First-principles data

Calculations on defect complex of an oxygen vacancy and an added chlorine atom near the a-HfO2/a-In2O3 heterointerface (2.0 Å into the amorphous HfO2 from interface 1) with DFT (r2SCAN) (remark: one site in one model; a metastable level in HSE06; includes a wider rearrangement of the stack; the same calculation in HSE06 missed its lab check) yield a transition level above valence band of amorphous In2O3 (+3/+2) of 0.96 eV.